Relaxed structures from a DFT study of S on As's site at the As core of the 90° Shockley partial in AlAs (F-43m)

They can include metastable forms and reference structures, such as a clean host or a free molecule. Learned potentials proposed many of the starting structures, and made any amorphous part.

The defect in the dipole's cell (Al288As287S, charge +1), relaxed in r2SCAN:
576
Lattice="19.6482 -19.728 0.0167 22.0094 19.728 -0.0284 0 0 16.0645" pbc="T T T"
As 20.439 -16.858 0.034
Al 22.731 -16.026 0.032
As 15.681 -13.566 0.029
As 22.629 -13.567 0.017
Al 18.004 -12.741 0.025
As 10.989 -10.285 0.031
As 17.976 -10.274 0.012
Al 20.298 -9.454 0.006
Al 13.323 -9.449 0.009
Al 29.496 -6.252 -0.001
Al 8.617 -6.138 0.024
As 8.535 -3.668 0.028
Al 3.815 -2.871 0.028
As 38.159 -0.416 0.039
Al 1.11 0.414 0.041
As 35.477 2.836 0.041
As 7.637 2.887 -0.003
Al 37.797 3.695 0.019
As 30.663 6.078 0.03
As 16.74 6.202 -0.006
As 23.637 6.171 -0.011
Al 32.995 6.948 0.019
Al 19.045 7.013 -0.01
Al 25.974 6.978 -0.003
As 26.003 9.445 0
As 19.059 9.464 0.001
Al 14.451 10.255 0.014
Al 21.364 10.289 -0.005
Al 28.334 10.263 0.015
As 21.319 12.747 0
As 28.307 12.736 0.003
Al 16.69 13.559 0.021
Al 23.629 13.565 -0.002
As 23.515 16.024 -0.004
Al 18.845 16.861 0.018
As 36.219 -3.714 0.066
Al 31.775 -2.984 0.094
S 31.688 -0.684 0.108
As 3.457 -0.422 0.096
Al 7.993 0.429 0.072
Al 35.776 0.366 0.141
Al 30.656 3.584 0.072
As 14.412 12.699 0.052
Al 14.07 0.641 0.156
Al 11.524 0.648 1.531
As 12.251 -3.608 1.873
Al 24.397 0.42 1.913
As 10.965 2.985 1.937
As 16.986 -16.846 2.047
Al 19.293 -16.019 2.044
As 19.177 -13.56 2.03
As 26.066 -13.521 1.996
Al 14.484 -12.771 2.038
Al 21.484 -12.738 2.024
As 14.478 -10.286 2.024
As 21.449 -10.278 2.013
As 28.336 -10.263 1.988
Al 16.812 -9.457 2.022
Al 30.65 -9.5 1.997
Al 9.826 -9.426 2.041
Al 23.752 -9.447 2.008
As 30.636 -7.073 1.993
As 16.856 -6.983 2.018
As 23.782 -6.99 1.999
As 9.837 -6.927 2.03
Al 19.195 -6.166 2.008
Al 26.091 -6.181 1.993
Al 12.186 -6.101 1.962
As 5.04 -3.676 2.041
As 19.331 -3.699 2.005
As 26.193 -3.722 1.983
Al 14.678 -2.855 1.974
Al 21.676 -2.86 1.987
Al 28.5 -2.91 1.989
As 28.969 -0.481 1.958
As 15.189 -0.425 2.038
As 22.029 -0.41 1.967
Al 17.508 0.428 1.991
Al 39.334 0.425 2.014
As 4.234 2.867 2.018
As 17.754 2.88 1.992
As 24.699 2.872 1.974
Al 34.234 3.576 2.049
Al 20.071 3.716 1.989
Al 27.079 3.659 1.98
Al 6.485 3.763 1.981
Al 13.238 3.833 1.994
As 27.146 6.133 1.996
As 34.16 6.077 2.022
As 20.173 6.173 1.996
As 13.295 6.255 1.998
Al 29.5 6.925 2.041
Al 8.705 7.031 1.956
Al 15.605 7.017 2.003
Al 22.489 7.004 1.996
As 29.517 9.42 2.021
As 15.607 9.457 2.014
As 22.52 9.465 2.003
Al 17.904 10.282 2.006
Al 24.841 10.286 2.006
As 17.858 12.732 2.013
As 24.812 12.752 2.008
Al 20.152 13.563 2.008
Al 27.134 13.583 2.012
As 20.034 16.017 2.006
Al 22.323 16.85 2.003
As 22.015 19.305 2.014
Al 32.903 -6.204 2.068
As 32.843 -3.748 2.142
Al 7.361 -2.803 2.068
Al 35.085 -2.806 2.074
As 34.519 -0.421 2.111
Al 4.662 0.424 2.073
As 31.833 2.694 2.08
As 7.062 -0.347 2.191
Al 31.442 0.237 2.247
As 11.817 -0.421 3.737
Al 11.177 -2.811 3.937
Al 27.755 0.388 3.862
Al 35.882 0.4 3.933
Al 22.747 -16.026 4.048
As 15.693 -13.559 4.041
As 22.633 -13.57 4.032
Al 18.013 -12.738 4.036
Al 24.924 -12.737 4.02
As 10.99 -10.292 4.044
As 17.984 -10.274 4.026
As 24.883 -10.288 4.013
Al 20.303 -9.454 4.021
Al 27.183 -9.486 4
Al 13.315 -9.424 4.024
As 27.181 -7.051 4
As 20.342 -6.992 4.012
As 13.338 -6.929 4
Al 29.496 -6.329 4.004
Al 22.658 -6.159 4.005
Al 15.694 -6.138 4.021
Al 8.68 -6.036 4.042
As 29.493 -3.919 3.976
As 15.797 -3.66 4.021
As 22.786 -3.7 3.996
As 36.265 -3.73 4.028
As 8.708 -3.512 4.048
Al 3.8 -2.877 4.041
Al 18.184 -2.862 4.006
Al 25.108 -2.875 3.984
As 3.486 -0.42 4.05
As 18.542 -0.412 4.034
As 25.428 -0.424 3.954
As 38.236 -0.413 4.019
Al 1.148 0.42 4.033
Al 14.089 0.432 4.037
Al 20.905 0.428 3.99
As 28.227 2.819 4.006
As 14.33 2.887 3.969
As 21.199 2.88 3.993
As 35.494 2.857 4.048
As 7.563 3.011 4.014
Al 16.633 3.716 3.996
Al 23.541 3.71 3.981
Al 37.81 3.707 4.024
Al 9.841 3.822 3.978
As 16.722 6.168 4.006
As 23.646 6.174 3.998
As 9.856 6.254 3.959
Al 32.995 6.939 4.027
Al 12.152 7.045 4
Al 19.03 6.994 4.003
Al 25.983 6.991 3.999
As 19.05 9.448 4.009
As 12.149 9.474 4.003
As 26.022 9.465 4.009
Al 14.456 10.262 4.017
Al 21.357 10.28 4.011
Al 28.356 10.299 4.019
As 14.426 12.702 4.034
As 21.314 12.737 4.014
As 28.359 12.791 4.014
Al 16.709 13.549 4.019
Al 23.622 13.56 4.014
As 23.505 16.018 4.012
Al 18.882 16.86 4.014
As 20.452 -16.855 4.051
Al 30.66 3.532 4.09
As 30.667 6.042 4.056
Al 31.712 -3.042 4.213
Al 8.043 0.615 4.291
As 31.287 -0.629 4.709
Al 10.368 0.642 5.386
As 28.955 -0.611 5.738
As 10.977 2.961 5.942
As 19.175 -13.563 6.048
As 26.065 -13.52 6.044
Al 14.517 -12.733 6.046
Al 21.483 -12.742 6.041
As 14.493 -10.259 6.03
As 21.446 -10.282 6.03
As 28.338 -10.264 6.011
Al 23.75 -9.452 6.019
Al 30.646 -9.486 6.031
Al 9.827 -9.426 6.048
Al 16.825 -9.446 6.031
As 30.644 -7.055 6.032
As 16.865 -6.979 6.018
As 23.776 -6.998 6.014
As 9.838 -6.927 6.046
Al 19.2 -6.164 6.017
Al 26.087 -6.201 6.008
Al 12.184 -6.094 6.026
As 5.014 -3.708 6.041
As 19.332 -3.701 6.005
As 26.172 -3.75 5.998
As 12.246 -3.596 6.025
Al 28.489 -3.019 5.969
Al 21.673 -2.862 6
Al 35.151 -2.921 6.044
Al 7.324 -2.828 6.045
As 34.907 -0.459 5.984
As 22.014 -0.412 5.994
Al 17.402 0.43 6.047
Al 24.347 0.44 5.962
Al 39.368 0.429 6.015
As 4.225 2.872 6.049
As 17.738 2.875 6.007
As 24.678 2.888 5.995
Al 20.064 3.709 6.001
Al 27.044 3.697 5.984
Al 6.486 3.763 6.046
Al 13.25 3.771 5.961
As 13.292 6.208 5.991
As 20.168 6.168 6.01
As 27.134 6.16 6.012
As 34.202 6.153 6.04
Al 29.489 6.946 6.036
Al 8.709 7.025 5.981
Al 15.594 7.007 6.009
Al 22.488 6.995 6.007
As 29.513 9.435 6.028
As 15.602 9.45 6.022
As 22.516 9.455 6.017
Al 17.905 10.265 6.016
Al 24.837 10.273 6.018
As 17.866 12.713 6.016
As 24.801 12.737 6.02
Al 20.157 13.56 6.024
Al 27.122 13.56 6.019
As 20.044 16.017 6.022
Al 22.335 16.854 6.025
As 22.062 19.315 6.028
As 16.979 -16.848 6.065
Al 19.291 -16.023 6.06
Al 32.947 -6.28 6.082
As 32.928 -3.849 6.146
Al 14.655 -2.834 6.053
As 6.805 -0.416 6.149
As 15.007 -0.376 6.143
Al 4.51 0.414 6.104
As 31.968 2.806 6.144
Al 34.303 3.684 6.061
Al 32.666 0.43 6.434
As 10.353 -0.394 7.705
Al 27.934 0.418 7.839
As 25.54 -0.413 7.913
Al 9.871 3.797 7.948
Al 24.918 -12.695 8.037
As 17.978 -10.271 8.044
As 24.896 -10.248 8.029
Al 20.3 -9.452 8.038
Al 13.323 -9.446 8.041
Al 27.203 -9.446 8.017
As 13.364 -6.967 8.015
As 20.337 -6.987 8.029
As 27.227 -6.996 8.018
Al 15.713 -6.164 8.031
Al 22.657 -6.158 8.021
Al 29.538 -6.211 8.031
As 36.283 -3.786 8.041
As 15.845 -3.699 8.022
As 22.787 -3.693 8.009
As 29.608 -3.75 8.017
Al 18.208 -2.875 8.018
Al 25.113 -2.859 7.991
Al 10.859 -2.821 7.953
As 18.568 -0.427 8.009
As 38.296 -0.43 8.038
Al 20.897 0.431 7.994
Al 35.985 0.393 7.971
As 7.636 2.886 8.029
As 21.192 2.882 8.011
As 28.244 2.857 7.973
As 14.356 3.035 8.011
Al 23.531 3.717 8.004
Al 16.679 3.765 8.016
As 9.855 6.228 7.984
As 16.738 6.206 8.02
As 23.636 6.175 8.019
Al 12.158 7.005 8.002
Al 19.045 7.013 8.021
Al 25.972 6.984 8.024
Al 32.993 6.957 8.043
As 12.156 9.435 8.008
As 26.001 9.449 8.031
As 19.056 9.464 8.03
Al 14.459 10.232 8.042
Al 21.364 10.285 8.028
Al 28.333 10.262 8.039
As 21.319 12.743 8.034
As 28.306 12.736 8.033
Al 16.722 13.499 8.031
Al 23.63 13.562 8.033
As 23.518 16.021 8.035
Al 18.892 16.834 8.037
As 20.446 -16.855 8.073
Al 22.737 -16.022 8.068
As 15.685 -13.56 8.061
As 22.636 -13.561 8.051
Al 18.009 -12.738 8.056
As 10.988 -10.278 8.062
Al 8.615 -6.137 8.056
As 8.532 -3.667 8.061
Al 3.818 -2.874 8.066
As 3.472 -0.423 8.141
Al 1.133 0.418 8.096
Al 7.989 0.428 8.107
As 35.488 2.831 8.071
Al 30.647 3.621 8.087
Al 37.811 3.704 8.051
As 30.655 6.104 8.054
As 14.433 12.669 8.078
Al 31.929 -3.022 8.208
Al 14.071 0.64 8.189
As 32.493 -0.621 8.724
Al 11.525 0.645 9.564
As 12.252 -3.606 9.906
As 34.757 -0.61 9.85
As 28.804 -0.473 9.901
Al 24.371 0.43 9.937
As 26.064 -13.524 10.029
As 21.449 -10.279 10.044
As 28.332 -10.27 10.02
Al 30.647 -9.517 10.027
Al 23.753 -9.447 10.039
As 30.638 -7.091 10.025
As 16.853 -6.985 10.05
As 23.781 -6.99 10.028
Al 19.191 -6.167 10.038
Al 26.09 -6.181 10.019
Al 12.186 -6.099 9.995
As 19.325 -3.7 10.034
As 26.183 -3.721 10.002
Al 14.678 -2.854 10.008
Al 21.667 -2.86 10.014
Al 28.493 -2.934 10.005
As 22.012 -0.409 9.995
Al 17.511 0.43 10.025
As 17.754 2.883 10.024
As 24.691 2.878 10.003
As 10.965 2.982 9.969
Al 20.072 3.718 10.023
Al 27.066 3.672 10.009
Al 6.485 3.761 10.014
Al 13.238 3.829 10.026
As 27.141 6.142 10.029
As 34.149 6.073 10.047
As 20.171 6.176 10.031
As 13.295 6.251 10.03
Al 8.704 7.025 9.988
Al 15.608 7.009 10.036
Al 22.49 7.003 10.031
As 22.518 9.464 10.04
Al 17.907 10.27 10.044
Al 24.841 10.284 10.041
As 24.81 12.75 10.045
Al 20.155 13.554 10.047
Al 27.133 13.58 10.046
Al 22.327 16.848 10.045
As 16.987 -16.846 10.083
Al 19.296 -16.019 10.08
As 19.176 -13.561 10.064
Al 14.478 -12.775 10.067
Al 21.484 -12.738 10.057
As 14.475 -10.289 10.055
Al 16.81 -9.46 10.054
Al 9.826 -9.422 10.073
As 9.837 -6.924 10.063
Al 32.932 -6.315 10.126
As 5.039 -3.679 10.079
Al 35.15 -3.039 10.063
Al 7.36 -2.804 10.104
As 15.192 -0.424 10.071
Al 4.663 0.423 10.12
Al 39.332 0.429 10.066
As 31.761 2.779 10.147
As 4.234 2.865 10.054
Al 34.201 3.574 10.065
Al 29.491 6.943 10.07
As 15.61 9.445 10.051
As 29.514 9.432 10.052
As 17.862 12.72 10.056
As 20.038 16.01 10.052
As 22.011 19.304 10.064
As 32.895 -3.888 10.239
As 7.062 -0.348 10.229
Al 31.042 0.411 10.383
As 11.82 -0.421 11.771
Al 27.694 0.403 11.886
As 24.878 -10.292 12.045
Al 27.178 -9.492 12.032
As 27.171 -7.057 12.028
As 20.335 -6.998 12.042
As 13.338 -6.929 12.033
Al 29.487 -6.346 12.028
Al 22.651 -6.164 12.033
As 29.472 -3.934 11.994
As 22.772 -3.704 12.021
Al 18.186 -2.862 12.04
Al 25.091 -2.878 12.006
Al 11.179 -2.811 11.97
As 25.385 -0.424 11.981
As 38.106 -0.423 12.009
Al 20.911 0.427 12.031
Al 35.721 0.407 12.019
As 28.209 2.827 12.038
As 14.332 2.887 12.003
As 21.199 2.879 12.028
As 7.563 3.008 12.047
Al 16.634 3.715 12.031
Al 23.541 3.707 12.021
Al 9.841 3.817 12.011
As 9.854 6.249 11.991
As 16.723 6.166 12.043
As 23.647 6.171 12.033
Al 12.151 7.037 12.032
Al 19.029 6.996 12.041
Al 25.984 6.987 12.04
As 12.147 9.463 12.035
As 26.022 9.462 12.045
Al 21.355 10.28 12.049
As 28.36 12.791 12.049
As 20.451 -16.858 12.087
Al 22.746 -16.028 12.082
As 15.676 -13.575 12.072
As 22.629 -13.573 12.065
Al 18.001 -12.749 12.069
Al 24.921 -12.741 12.053
As 10.99 -10.29 12.075
As 17.976 -10.284 12.058
Al 20.296 -9.461 12.051
Al 13.315 -9.425 12.056
Al 15.695 -6.139 12.053
Al 8.681 -6.037 12.076
As 36.263 -3.755 12.11
As 15.799 -3.661 12.054
As 8.71 -3.513 12.082
Al 3.796 -2.878 12.08
As 3.471 -0.422 12.093
As 18.546 -0.412 12.069
Al 1.126 0.416 12.087
Al 14.091 0.432 12.071
As 35.451 2.853 12.064
Al 37.794 3.689 12.051
As 30.648 6.092 12.103
Al 32.991 6.942 12.061
As 19.048 9.451 12.054
Al 14.461 10.225 12.067
Al 28.355 10.299 12.056
As 14.438 12.655 12.107
As 21.31 12.739 12.058
Al 16.711 13.52 12.073
Al 23.62 13.559 12.052
As 23.499 16.019 12.056
Al 18.867 16.852 12.051
Al 31.688 -3.06 12.212
Al 30.623 3.605 12.154
Al 8.047 0.614 12.326
As 31.147 -0.646 12.637
Al 10.371 0.642 13.419
As 28.879 -0.635 13.748
As 28.332 -10.27 14.042
Al 23.741 -9.461 14.05
As 23.76 -7.008 14.044
Al 19.199 -6.166 14.05
Al 26.069 -6.215 14.036
As 26.133 -3.764 14.02
As 19.334 -3.703 14.039
Al 28.445 -3.052 13.989
Al 21.677 -2.865 14.037
As 22.026 -0.415 14.037
Al 24.365 0.432 14.024
As 17.739 2.874 14.042
As 24.679 2.881 14.035
As 10.979 2.961 13.975
Al 20.066 3.707 14.037
Al 27.045 3.68 14.039
Al 13.251 3.771 13.995
As 13.292 6.208 14.027
As 20.169 6.166 14.045
Al 8.707 7.021 14.012
Al 22.489 6.993 14.043
As 16.959 -16.856 14.092
Al 19.277 -16.034 14.089
As 19.163 -13.572 14.079
As 26.062 -13.523 14.076
Al 21.473 -12.75 14.072
Al 14.509 -12.742 14.082
As 14.489 -10.267 14.061
As 21.437 -10.29 14.062
Al 16.821 -9.451 14.064
Al 30.641 -9.495 14.06
Al 9.828 -9.428 14.083
As 30.626 -7.065 14.061
As 16.864 -6.982 14.05
As 9.84 -6.929 14.079
Al 32.921 -6.275 14.117
Al 12.186 -6.094 14.059
As 5.016 -3.709 14.075
As 12.248 -3.597 14.058
Al 35.1 -2.913 14.105
Al 7.325 -2.828 14.077
Al 14.658 -2.834 14.086
As 34.794 -0.455 14.087
Al 4.511 0.414 14.136
Al 17.405 0.429 14.083
Al 39.241 0.411 14.061
As 4.226 2.87 14.081
Al 34.273 3.67 14.108
Al 6.486 3.762 14.078
As 27.136 6.149 14.053
As 34.193 6.141 14.07
Al 15.597 7.001 14.05
Al 29.482 6.957 14.094
As 15.605 9.442 14.075
As 29.511 9.442 14.07
As 22.517 9.454 14.052
Al 17.901 10.276 14.064
Al 24.839 10.271 14.053
As 17.855 12.729 14.085
As 24.803 12.735 14.054
Al 20.146 13.571 14.064
Al 27.123 13.559 14.053
As 20.019 16.032 14.07
Al 22.313 16.86 14.062
As 21.976 19.316 14.056
As 32.876 -3.836 14.168
As 6.805 -0.417 14.182
As 15.01 -0.376 14.177
As 31.941 2.792 14.164
Al 32.508 0.379 14.341
As 10.355 -0.395 15.737
Al 27.189 -9.465 16.049
As 13.365 -6.969 16.047
As 27.192 -7.023 16.048
As 29.513 -3.815 16.04
As 22.791 -3.696 16.046
Al 25.119 -2.863 16.037
Al 10.861 -2.822 15.985
As 18.573 -0.429 16.044
As 25.589 -0.424 15.967
Al 20.905 0.427 16.033
Al 28.02 0.365 15.953
As 28.258 2.823 16.018
As 21.194 2.878 16.045
As 14.356 3.036 16.045
Al 23.533 3.712 16.043
Al 9.872 3.799 15.98
As 9.856 6.231 16.016
Al 12.158 7.011 16.035
As 12.153 9.442 16.042
Al 24.912 -12.704 16.069
As 24.883 -10.26 16.061
As 20.336 -6.989 16.063
Al 15.714 -6.165 16.063
Al 22.656 -6.16 16.056
As 15.848 -3.7 16.055
Al 18.212 -2.877 16.053
Al 16.68 3.763 16.051
